Simulation summary

Calculations on Eu2O2Se (space group #164) with PBEsol+SOC yield a computed band gap of 0.00 eV.

With PET-OMat-S+D3(BJ) (machine-learned potential), we obtain for LiNbRhTl (space group F-43m) a lowest optical phonon at the zone centre (negative if imaginary) of 157.9 cm⁻¹.

Calculations on Hf2Rh2Zn (space group Immm) with DFT-PBEsol (remark: doubtful: two programs disagree under PBEsol) yield a reflectance at 589 nm of 47.40 %, a refractive index at 589 nm of 2.732 and an extinction coefficient at 589 nm of 2.617.

Calculations on ZnO (space group P3m1) (+2.4% biaxial strain in the (0001) plane) with DFT-HSE06 yield a computed smallest direct gap of 2.425 eV and a median energy of the optical transitions of 9.909 eV. In the lab, unstrained ZnO (hexagonal, P63mc) shows a band gap of 3.3 eV.

Calculations on WMo4Ge3 (space group #140) with PET-MAD-S 1.6 (machine-learned potential) yield a lowest optical phonon at the zone centre (negative if imaginary) of 90.70 cm⁻¹.

With DFT (LDA), we obtain for AgAu (space group #51) a formation energy of -0.05 eV/atom. As measured, Ag0.5Au0.5 (alloy, Fm-3m) has a formation enthalpy of -0.95 kcal/mol (solid solution).

Calculations on ordered NiSn0.25Si0.75 (space group #35) with DFT-HSE06 yield a computed band gap of 0.00 eV.

Calculations on Ca3LaRh4Sn8 (space group Cm) (at 1 GPa) with DFT-PBEsol yield a volume of 21.7 Å³/atom.

With DFT-PBEsol, we obtain for Ba2RuFeO6 (space group Fm-3m) (+0.75% uniaxial strain along [111]) a magnetic moment of 0.67 μB/atom.

With RPA@PBEsol, we obtain for CaMgCo2Si2 (space group P-3m1) (remark: doubtful: it includes the strain energy of another functional's geometry) a formation energy of -0.33 eV/atom.

Calculations on FePd2PtNi4 (space group #47) with EAM (force field) yield a shear modulus (Hill average) of 53.82 GPa, a Young's modulus (Hill average) of 146.2 GPa, a Poisson's ratio (Hill average) of 0.358, a longitudinal speed of sound in a polycrystal of 4.568 km/s, a transverse speed of sound in a polycrystal of 2.148 km/s and an elastic Debye temperature of 310.7 K.

With DFT-HSE06, we obtain for SnTe2 (space group #186) a density of states within about 0.2 eV of the Fermi level of 0.220 states/eV per atom.

With HSE12s, we obtain for BeNaAgSiSe4 (space group #82) (I-4 ordering, 100% unlike pairs) a computed band gap of 2.80 eV.

Calculations on ordered Sn0.5Ge0.5Se0.25Te0.75 (space group #65) with PET-OMAD-S (machine-learned potential) yield a formation energy of -0.21 eV/atom.

Calculations on Fr3CuAg2Bi2 (space group #12) with r2SCAN+D4+SOC yield a computed band gap of 0.95 eV.

Calculations on C3H12AlN (space group #160) (under an applied pressure of 2 GPa) with r2SCAN+D3(BJ)-ATM (remark: doubtful) yield an electron effective mass of 1.68 m_e.

With DFT-PBEsol, we obtain for Ta2Mn2Cr3Ru (space group #47) (remark: doubtful) a formation energy of 0.03 eV/atom.

With EV93, we obtain for Ga5Al3As8 (space group R3m) an electron effective mass of 0.09 m_e.

Calculations on WSe2 (space group #11) with r2SCAN+D3(BJ) yield a density of 8.768 g/cm³, a mean distance to the nearest neighbour of 2.539 Å, a lattice constant a of 5.917 Å, a lattice constant b of 3.299 Å, a lattice constant c of 6.636 Å and a β of the conventional cell of 91.88 °. When WSe2 (hexagonal, P63/mmc) is measured, the density is 9.2 g/cm³ (298 K).

Calculations on Ti3SnO (space group #221) with optB88-vdW (remark: doubtful: it includes the strain energy of another functional's geometry) yield a formation energy of -1.29 eV/atom.

Calculations on TiNb2Si2 (space group P4/mbm) (-0.75% biaxial strain in the (001) plane) with DFT-r2SCAN yield a strain normal to the (001) plane of 0.530 %.

With DFT-PBEsol, we obtain for Ta4Mo3 (space group #139) a volume of 16.5 Å³/atom.

With DFT-r2SCAN, we obtain for MoCu3 (space group #225) (using the TiCu3 cell parameters) a mean distance to the nearest neighbour of 2.542 Å and a mean distance from the Mo site to its 8 nearest neighbours of 2.542 Å.

With DFT (LDA), we obtain for C3H12GaN (space group #160) (under an applied pressure of 8 GPa) a computed smallest direct gap of 5.031 eV.